Computed values

We ran DFT (r2SCAN) on monoclinic Ag7SeS3 (Cm) and found that its shear modulus μ is 9 GPa and its E is 25 GPa.

We ran DFT (r2SCAN) on tetragonal ZnNi4La2Si3 (P-4m2) and found that its incompressibility is 125 GPa.